{"compound": "cubic RbO4Cl", "space_group": "F-43m", "system": "-1.2% equibiaxial strain in (001)", "method": "PBE0@PBE", "calculated band gap [eV]": 7.82}
{"compound": "trigonal Lu2AuAlSe5", "space_group": "P3m1", "system": "external pressure of 2 GPa", "method": "DFT (LDA)", "calculated band gap [eV]": 0.00}
{"compound": "rutile-type calcium chloride", "system": "external pressure of 6 GPa", "method": "SCAN", "calculated band gap [eV]": 5.93, "measured": "CaCl2 (Pnnm) at ambient pressure: band gap 10.5 eV (single crystal, XPS and quantum yield)"}
{"compound": "monoclinic ordered AlP0.5As0.5", "space_group": "Pm", "system": "under uniaxial strain of +1.6% in the [010] direction", "method": "HSE06@PBE", "calculated band gap [eV]": 1.99}